Simulation summary

formula  case  method  remark  activation barrier (from the molecule's lowest state beside the bond) [eV]
amorphous SiO<sub>2</sub> (low density)  reaction Si-O + HCl → Si-Cl + H-O of one molecule with one Si-O bond, at the bond with the lowest transition state found  PBE0-D3(BJ) on r2SCAN+rVV10 geometries  barely checked against measurements; the glass is a bond-switching model; probably about 0.2 eV too low, to judge by coupled cluster on molecules; the attacked bond doesn't fully break  0.99